Simulation summary

formula & space group & theory & highest polar longitudinal optical phonon frequency [cm^-1] \\
\hline
Sr7Mn4O13 & P21/c & r2SCAN+U and HSE06 & 770 \\